Q: What does WC give for BiYO₂Te (space group I4mm)?
A: The calculated direct gap E_g,dir is 1.294 eV.

Q: What does MS2 give for NiSc₃Si₃ (space group C2/m) (-4.5% biaxial strain in the (001) plane)?
A: The calculated VBM–CBM gap is 0.00 eV.

Q: What does PBEsol give for a sheet of Sn3PbO4 (+0.8% uniaxial strain in its plane, at right angles to a shortest lattice vector) (remark: doubtful)?
A: The valence band maximum below the vacuum level is 5.44 eV.

Task: estimate the PBE result for SnTiSr₂O₆ (space group Fm3̄m) (-2.4% uniaxial strain along [110]).
Answer: elastic strain energy 5.646 meV/atom and uniaxial stress (tension positive) -5.698 GPa

Task: estimate the LDA+U result for Mn₂SrBaO₆ (space group P6̄m2) (spins ferromagnetic).
Answer: largest on-site spin moment 2.980 μB

Task: estimate the TPSS result for GaInSb₂ (space group F4̄3m) (remark: doubtful: it includes the strain energy of another functional's geometry).
Answer: ΔE vs. P4̄m2 order 6.032 meV/atom

Task: estimate the PBEsol result for Zn₂Hg₃SeTe₄ (space group R3m) (-1.5% biaxial strain in the (0001) plane, other dimensions held).
Answer: mean nearest-neighbour (NN) spacing 2.649 Å, minimum first-shell coordination distance d_min of Te 2.600 Å and first-shell Te bond distance (max.) 2.764 Å

Q: What does LDA give for TiYO₃ (space group Pm3̄m)?
A: The average DOS within approximately ±0.2 eV of the Fermi level is 0.343 states/eV per atom, the Voigt–Reuss–Hill shear modulus is 72.54 GPa, the E_Hill is 196.6 GPa, the C11 is 421.0 GPa, the C12 is 128.0 GPa and the C44 is 43.42 GPa.

Q: What does MS2 give for CuSn3O4 (space group P4mm)?
A: The average DOS within approximately ±0.2 eV of the Fermi level is 0.194 states/eV per atom.

Q: What does PBE+U give for FeGe2V2O8 (space group P21/c)?
A: The ΔE_f is -2.18 eV atom⁻¹.

Q: What does HSE06 give for SnHfSi₂O₈ (space group I4̄m2)?
A: The calculated direct gap E_g,dir is 4.654 eV.

Q: What does LDA give for a two-dimensional crystal of GeSnS₂Se₂ (-1.2% uniaxial strain along a shortest lattice vector)?
A: The electron affinity χ is 5.82 eV.